Simulation summary

Compound; Method; Remark; Result
CH3N* → CH2N* + H* on Al/Ir-terminated IrAl(110); rev-vdW-DF2; -; "carbon-hydrogen distance in the activated complex (bond being broken) 1.40 angstrom; magnitude of the imaginary frequency at the transition state in the rigid-slab approximation 564 cm^-1; Bader charge on the adsorbate in the transition state (net) -1.07 e; ZPE correction to the forward barrier -0.14 eV"
dissociation of adsorbed CH3C(O)O into adsorbed CH2C(O)O and H on Ir(111); rev-vdW-DF2; -; "carbon-hydrogen distance in the activated complex (bond being broken) 1.44 angstrom; magnitude of the imaginary frequency at the transition state in the rigid-slab approximation 746 cm^-1; Bader charge on the adsorbate in the transition state (net) -0.55 e; ZPE correction to the forward barrier -0.17 eV"
step in which adsorbed CH3C(O)CHC(CH2)O and adsorbed O react to give adsorbed CH2C(O)CHC(CH2)O and adsorbed OH on Mo(321); rev-vdW-DF2; -; "carbon-hydrogen distance in the activated complex (bond being broken) 1.52 angstrom; TS H···O distance (bond formation) 1.15 angstrom; magnitude of the imaginary frequency at the transition state in the rigid-slab approximation 1121 cm^-1; Bader charge on the adsorbate in the transition state (net) -2.45 e; ZPE correction to the forward barrier -0.12 eV"
the reaction CH3CC* → CH2CC* + H* on Ru(0001); rev-vdW-DF2; -; "carbon-hydrogen distance in the activated complex (bond being broken) 1.59 angstrom; magnitude of the imaginary frequency at the transition state in the rigid-slab approximation 912 cm^-1; Bader charge on the adsorbate in the transition state (net) -0.73 e; ZPE correction to the forward barrier -0.16 eV"
step in which adsorbed CH2CCH and adsorbed O react to give adsorbed CHCCH and adsorbed OH on W(110); rev-vdW-DF2; -; "carbon-hydrogen distance in the activated complex (bond being broken) 1.57 angstrom; TS H···O distance (bond formation) 1.11 angstrom; magnitude of the imaginary frequency at the transition state in the rigid-slab approximation 842 cm^-1; Bader charge on the adsorbate in the transition state (net) -2.16 e; ZPE correction to the forward barrier -0.15 eV"
reaction cyclo[CH2CH2CH2CH2CH2CH]* → cyclo[CH2CH2CH2CH2CHCH]* + H* on Mo/N-terminated β-Mo2N(001); rev-vdW-DF2; -; "carbon-hydrogen distance in the activated complex (bond being broken) 1.60 angstrom; magnitude of the imaginary frequency at the transition state in the rigid-slab approximation 805 cm^-1; Bader charge on the adsorbate in the transition state (net) -0.44 e; ZPE correction to the forward barrier -0.11 eV"
surface reaction CHOH(ads) → COH(ads) + H(ads) on ScSi(010) with mixed Sc/Si termination (c < a < b); rev-vdW-DF2; -; "carbon-hydrogen distance in the activated complex (bond being broken) 1.63 angstrom; magnitude of the imaginary frequency at the transition state in the rigid-slab approximation 937 cm^-1; Bader charge on the adsorbate in the transition state (net) -2.03 e; ZPE correction to the forward barrier -0.18 eV"
the reaction CH2CHCO* + O* → CHCHCO* + OH* on Rh(111); rev-vdW-DF2; -; "carbon-hydrogen distance in the activated complex (bond being broken) 1.38 angstrom; TS H···O distance (bond formation) 1.30 angstrom; magnitude of the imaginary frequency at the transition state in the rigid-slab approximation 1635 cm^-1; Bader charge on the adsorbate in the transition state (net) -1.07 e; ZPE correction to the forward barrier -0.17 eV"
the reaction CH3CH2CH2* → CH3CHCH2* + H* on Si-terminated NiSi2(111); rev-vdW-DF2; -; "carbon-hydrogen distance in the activated complex (bond being broken) 1.95 angstrom; magnitude of the imaginary frequency at the transition state in the rigid-slab approximation 446 cm^-1; Bader charge on the adsorbate in the transition state (net) -0.72 e; ZPE correction to the forward barrier -0.19 eV"
hydrogen loss from adsorbed CH2CH (CH2CH* → C2H2* + H*) on the Mo/Si-terminated (110) slab of tetragonal MoSi2; rev-vdW-DF2; -; "carbon-hydrogen distance in the activated complex (bond being broken) 1.57 angstrom; magnitude of the imaginary frequency at the transition state in the rigid-slab approximation 724 cm^-1; Bader charge on the adsorbate in the transition state (net) -1.66 e; ZPE correction to the forward barrier -0.13 eV"
the reaction C2H5* → C2H4* + H* on Si-terminated NbSi2(10-12); rev-vdW-DF2; the barrier may be too low, as DFT didn't follow the whole path; "carbon-hydrogen distance in the activated complex (bond being broken) 1.78 angstrom; magnitude of the imaginary frequency at the transition state in the rigid-slab approximation 676 cm^-1; Bader charge on the adsorbate in the transition state (net) -1.07 e; ZPE correction to the forward barrier -0.18 eV"
C2H5(a) → C2H4(a) + H(a) on the Si-terminated (10-12) face of TaSi2; rev-vdW-DF2; -; "carbon-hydrogen distance in the activated complex (bond being broken) 1.64 angstrom; magnitude of the imaginary frequency at the transition state in the rigid-slab approximation 1028 cm^-1; Bader charge on the adsorbate in the transition state (net) -1.02 e; ZPE correction to the forward barrier -0.14 eV"
CH3C(CH)CH2* → CH3C(CH)CH* + H* on Al/Sc-terminated Al3Sc(111); rev-vdW-DF2; -; "carbon-hydrogen distance in the activated complex (bond being broken) 1.53 angstrom; magnitude of the imaginary frequency at the transition state in the rigid-slab approximation 831 cm^-1; Bader charge on the adsorbate in the transition state (net) -2.32 e; ZPE correction to the forward barrier -0.14 eV"
the reaction CH3CHC(O)CHCHCHCH* → CH2CHC(O)CHCHCHCH* + H* on Ni(111); rev-vdW-DF2; -; "carbon-hydrogen distance in the activated complex (bond being broken) 1.48 angstrom; magnitude of the imaginary frequency at the transition state in the rigid-slab approximation 895 cm^-1; Bader charge on the adsorbate in the transition state (net) -1.10 e; ZPE correction to the forward barrier -0.16 eV"
dissociation of adsorbed cyclo[C(CCH3)CCCHCH] into cyclo[C(CCH2)CCCHCH]* and H* on Ni/Si-terminated NiSi(111); rev-vdW-DF2; -; "carbon-hydrogen distance in the activated complex (bond being broken) 1.60 angstrom; magnitude of the imaginary frequency at the transition state in the rigid-slab approximation 944 cm^-1; Bader charge on the adsorbate in the transition state (net) -2.81 e; ZPE correction to the forward barrier -0.15 eV"
the reaction CH3CHC* → CH2CHC* + H* on N/Ti-terminated TiN(100); rev-vdW-DF2; -; "carbon-hydrogen distance in the activated complex (bond being broken) 1.58 angstrom; magnitude of the imaginary frequency at the transition state in the rigid-slab approximation 859 cm^-1; Bader charge on the adsorbate in the transition state (net) -0.25 e; ZPE correction to the forward barrier -0.15 eV"
C2H5* → C2H4* + H* on Co/Si-terminated CoSi(100); rev-vdW-DF2; -; "carbon-hydrogen distance in the activated complex (bond being broken) 1.53 angstrom; magnitude of the imaginary frequency at the transition state in the rigid-slab approximation 820 cm^-1; Bader charge on the adsorbate in the transition state (net) -0.17 e; ZPE correction to the forward barrier -0.11 eV"
CH3C(CH2)OH* → CH3C(CH)OH* + H* on Al/Co-terminated CoAl(110); rev-vdW-DF2; -; "carbon-hydrogen distance in the activated complex (bond being broken) 1.65 angstrom; magnitude of the imaginary frequency at the transition state in the rigid-slab approximation 732 cm^-1; Bader charge on the adsorbate in the transition state (net) -0.92 e; ZPE correction to the forward barrier -0.12 eV"
step c-[CH2CH2CH2CH2CH](ad) → c-[CH2CH2CH2CHCH](ad) + H(ad) on the Si-terminated (011) facet of PtSi (b < a < c); rev-vdW-DF2; -; "carbon-hydrogen distance in the activated complex (bond being broken) 1.93 angstrom; magnitude of the imaginary frequency at the transition state in the rigid-slab approximation 517 cm^-1; Bader charge on the adsorbate in the transition state (net) -0.72 e; ZPE correction to the forward barrier -0.18 eV"
the reaction Ru(EtCp)* → Ru(cyclo[C(CHCH3)CHCHCHCH])* + H* on Al-terminated RuAl(100); rev-vdW-DF2; -; "carbon-hydrogen distance in the activated complex (bond being broken) 1.89 angstrom; magnitude of the imaginary frequency at the transition state in the rigid-slab approximation 431 cm^-1; Bader charge on the adsorbate in the transition state (net) -2.29 e; ZPE correction to the forward barrier -0.19 eV"
step in which adsorbed CH2CHCH2O and adsorbed O react to give adsorbed CHCHCH2O and adsorbed OH on Co(0001); rev-vdW-DF2; -; "carbon-hydrogen distance in the activated complex (bond being broken) 1.53 angstrom; TS H···O distance (bond formation) 1.26 angstrom; magnitude of the imaginary frequency at the transition state in the rigid-slab approximation 1559 cm^-1; Bader charge on the adsorbate in the transition state (net) -1.71 e; ZPE correction to the forward barrier -0.14 eV"
CH3CH* → CH2CH* + H* on the Si-terminated tetragonal WSi2(112) surface; rev-vdW-DF2; -; "carbon-hydrogen distance in the activated complex (bond being broken) 1.67 angstrom; magnitude of the imaginary frequency at the transition state in the rigid-slab approximation 959 cm^-1; Bader charge on the adsorbate in the transition state (net) -1.16 e; ZPE correction to the forward barrier -0.16 eV"
the reaction CH3CCH* → CH3CC* + H* on Ru/Si-terminated CsCl-type RuSi(110); rev-vdW-DF2; -; "carbon-hydrogen distance in the activated complex (bond being broken) 1.57 angstrom; magnitude of the imaginary frequency at the transition state in the rigid-slab approximation 825 cm^-1; Bader charge on the adsorbate in the transition state (net) -0.91 e; ZPE correction to the forward barrier -0.16 eV"
Ta(C2H5)(CH3)3Cl(a) → Ta(C2H4)(CH3)3Cl(a) + H(a) on the Al-terminated (110) face of Al3Ta; rev-vdW-DF2; "the barrier may be far too high, as the path may not begin at the reactant's lowest pose; further bonds break past the saddle"; "carbon-hydrogen distance in the activated complex (bond being broken) 1.58 angstrom; magnitude of the imaginary frequency at the transition state in the rigid-slab approximation 636 cm^-1; Bader charge on the adsorbate in the transition state (net) -1.71 e; ZPE correction to the forward barrier -0.12 eV"
reaction Ni(CH3CH(CH2)CH3)Cl* → Ni(CH3C(CH2)CH3)Cl* + H* on Al/Ni-terminated NiAl(110); rev-vdW-DF2; the barrier may be too low, as DFT didn't follow the whole path; "carbon-hydrogen distance in the activated complex (bond being broken) 1.45 angstrom; magnitude of the imaginary frequency at the transition state in the rigid-slab approximation 778 cm^-1; Bader charge on the adsorbate in the transition state (net) -0.95 e; ZPE correction to the forward barrier -0.11 eV"
CH2* → CH* + H* on Hf/N-terminated HfN(100); rev-vdW-DF2; the program warned about an electronic state; "carbon-hydrogen distance in the activated complex (bond being broken) 1.71 angstrom; magnitude of the imaginary frequency at the transition state in the rigid-slab approximation 907 cm^-1; Bader charge on the adsorbate in the transition state (net) -0.59 e; ZPE correction to the forward barrier -0.09 eV"
cyclo[CH2CH2CH2CH2CH2CH2CH2CH]* → cyclo[CH2CH2CH2CH2CH2CH2CHCH]* + H* on Cu(111); rev-vdW-DF2; -; "carbon-hydrogen distance in the activated complex (bond being broken) 1.44 angstrom; magnitude of the imaginary frequency at the transition state in the rigid-slab approximation 910 cm^-1; Bader charge on the adsorbate in the transition state (net) -0.14 e; ZPE correction to the forward barrier -0.14 eV"
C2H6(ads) → C2H5(ads) + H(ads) on Al-terminated γ-TiAl(110); rev-vdW-DF2; -; "carbon-hydrogen distance in the activated complex (bond being broken) 1.57 angstrom; magnitude of the imaginary frequency at the transition state in the rigid-slab approximation 1333 cm^-1; Bader charge on the adsorbate in the transition state (net) -0.74 e; ZPE correction to the forward barrier -0.18 eV"